DFT results

## Cu6BiSn (space group P-6m2)
SevenNet-l3i5 (machine-learned potential) results
remark: without LO-TO splitting
highest-frequency Γ mode without LO–TO splitting: 210 cm^-1

## Ir8Pt (space group No. 139)
GFN1-xTB (tight binding) results
remark: without LO-TO splitting
highest-frequency Γ mode without LO–TO splitting: 137 cm^-1

## Al4AsP3S8Se8 (space group C2)
PET-OMat-S (machine-learned potential) results
remark: without LO-TO splitting
highest-frequency Γ mode without LO–TO splitting: 526 cm^-1

## W2Ta3Ni (space group P4/mmm)
hybrid DFT (HSE06) results
remark: without LO-TO splitting
highest-frequency Γ mode without LO–TO splitting: 197 cm^-1

## MoTi3 (space group No. 63)
EAM (force field) results
remark: without LO-TO splitting
highest-frequency Γ mode without LO–TO splitting: 307 cm^-1

## Ag9Al5Zn (space group No. 146)
PET-OMAD-S (machine-learned potential) results
remark: without LO-TO splitting
highest-frequency Γ mode without LO–TO splitting: 283 cm^-1

## Fe2InN (space group No. 194)
DFT (PBEsol) results
remark: without LO-TO splitting
highest-frequency Γ mode without LO–TO splitting: 496 cm^-1

## CsH (space group No. 221), +3% (111) biaxial strain
DFT (LDA) results
remark: without LO-TO splitting
highest-frequency Γ mode without LO–TO splitting: 466 cm^-1

## CdGaNi4Ti2 (space group No. 123)
PET-OMat-S (machine-learned potential) results
remark: without LO-TO splitting
highest-frequency Γ mode without LO–TO splitting: 245 cm^-1

## AsCo4P3Se4 (space group No. 8)
PET-MAD-S 1.6 (machine-learned potential) results
remark: without LO-TO splitting
highest-frequency Γ mode without LO–TO splitting: 376 cm^-1

## C4H5N3Se (space group P-1), at 4.5 GPa
PET-OMat-S+D3(BJ) (machine-learned potential) results
remark: without LO-TO splitting
highest-frequency Γ mode without LO–TO splitting: 3185 cm^-1

## Co4IrRhSi2 (space group No. 115)
PET-OMat-S (machine-learned potential) results
remark: without LO-TO splitting
highest-frequency Γ mode without LO–TO splitting: 305 cm^-1

## BaCu2S2 (space group No. 139), uniaxial strain ε = -1.5% along [110]
DFT (PBEsol) results
remark: without LO-TO splitting
highest-frequency Γ mode without LO–TO splitting: 300 cm^-1

## Te5V (space group No. 63)
rVV10 results
remark: without LO-TO splitting
highest-frequency Γ mode without LO–TO splitting: 235 cm^-1

## AuPt3Y2 (space group No. 99)
SevenNet-0 (machine-learned potential) results
remark: without LO-TO splitting
highest-frequency Γ mode without LO–TO splitting: 166 cm^-1

## CoTi7 (space group No. 200)
EAM (force field) results
remark: without LO-TO splitting
highest-frequency Γ mode without LO–TO splitting: 414 cm^-1